DFT results

- CH2CH2CH2C adsorbed on Ir(111): rev-vdW-DF2 shortest C-Ir distance (adsorbate C, surface Ir) 2.02 Å, d_max(C-C) within the adsorbate 1.55 Å